cubic Y2O3 in Ia-3, O 1s core level by HSE06 hybrid DFT => VBM-referenced binding energy (BE) 525.99 eV
Ba2BiAlO6 in Fm-3m by r2SCAN meta-GGA => square root of the per-axis mean-square displacement (MSD) of Ba at 0 K 0.033 angstrom, square root of the per-axis mean-square displacement (MSD) of Bi at 0 K 0.024 angstrom, square root of the per-axis mean-square displacement (MSD) of Al at 0 K 0.046 angstrom, square root of the per-axis mean-square displacement (MSD) of O at 0 K 0.060 angstrom
SrNb2O3(PO4)2 in R-3m by r2SCAN meta-GGA (remark: has imaginary modes; without LO-TO splitting) => top zone-centre optical mode 1199 cm⁻¹
ordered Mg2.5Zn0.5N2 in Pmmn, at 600 K by r2SCAN meta-GGA => median mean free path of heat-carrying phonons 14 nm, median vg (heat carriers) 4.0 km s⁻¹, median heat-carrier lifetime 3.0 ps
ordered Ba0.5Ca0.5S in R-3m by r²SCAN+rVV10 => phonon free energy Fph(50 K) 30 meV/atom, phonon free energy Fph(100 K) 26 meV/atom, phonon free energy Fph(200 K) 8 meV/atom, phonon free energy Fph(298 K) -22 meV/atom, phonon free energy Fph(600 K) -156 meV/atom, phonon free energy Fph(1000 K) -394 meV/atom
Ba3SiO in Imma, electrons by r²SCAN+SOC (remark: The undoped crystal's own electrons and holes change the coefficient by 10 μV/K or more up to 10¹⁸ per cm³ at 300 K, up to 10¹⁹ at 600 K and up to 10²⁰ at 900 K, and the second set's often at heavier doping and lower temperature too. Those values hang on the gap, and on giving electrons and holes the same relaxation time. r2SCAN usually makes a gap too narrow. HSE06 gives these bands a gap of 0.34 eV) => peak thermoelectric power factor per relaxation time at 300 K 5.2 ×10¹⁰ W/(m K² s), peak thermoelectric power factor per relaxation time at 600 K 16 ×10¹⁰ W/(m K² s), peak thermoelectric power factor per relaxation time at 900 K 33 ×10¹⁰ W/(m K² s)
gamma-triphosphorus pentanitride by r2SCAN meta-GGA => refractive index for light polarized along the a axis 2.299, refractive index for polarisation parallel to the b-axis 2.188, index of refraction for c-polarized light 2.103
ZnGa2SiAs4 in I-42m, mobile electrons by r²SCAN+SOC => peak thermoelectric power factor per relaxation time at 300 K for a thermopower magnitude of 100 μV/K or more 4.8 ×10¹⁰ W/(m K² s), peak thermoelectric power factor per relaxation time at 600 K for a thermopower magnitude of 100 μV/K or more 42 ×10¹⁰ W/(m K² s)
CaBi2HfO6 in R3, p-type transport by HSE06+SOC (remark: The holes are so heavy that they may hop rather than move in bands, which the calculation assumes) => S (600 K, doping 1e+18 cm⁻³) 801 μV K⁻¹, S (600 K, doping 1e+19 cm⁻³) 603 μV K⁻¹, S (600 K, doping 1e+20 cm⁻³) 405 μV K⁻¹, S (600 K, doping 1e+21 cm⁻³) 206 μV K⁻¹
BaSr2PbF8 in I4/mmm by r2SCAN meta-GGA => Fröhlich-model mass m* of valence-band holes 5.0 m_e, electron effective mass in the Fröhlich model 1.8 m_e
Dy(OH)2Cl in P2_1/m by r²SCAN+rVV10 (remark: without LO-TO splitting) => top zone-centre optical mode 3713 cm⁻¹
Y3MnGaS7 in P6_3 by r²SCAN and HSE06 (remark: signs depend on the cell's orientation) => piezo coefficient d14 1.0 pC/N, piezo coefficient d15 0.7 pC/N, piezo coefficient d31 3.6 pC/N, piezo coefficient d33 -14.9 pC/N
LaOS in Cmce by HSE06 hybrid DFT => high-frequency dielectric constant 5.00, refr. index 2.24, birefringence δ 0.224, electronic zero-frequency reflectivity R(0) 0.146, electronic polarisability 8.01 Å³ per formula unit
ScNi6P4 in P-6m2 by r2SCAN meta-GGA => maximum phonon energy 52 meV
Ruddlesden-Popper rubidium tetrachlorocadmate, p-type transport by r²SCAN+SOC => S (300 K, doping 1e+18 cm⁻³) 636 μV K⁻¹, S (300 K, doping 1e+19 cm⁻³) 440 μV K⁻¹, S (300 K, doping 1e+20 cm⁻³) 262 μV K⁻¹, S (300 K, doping 1e+21 cm⁻³) 144 μV K⁻¹
monoclinic silicon pyrophosphate by r2SCAN meta-GGA => E_f -2.51 eV per atom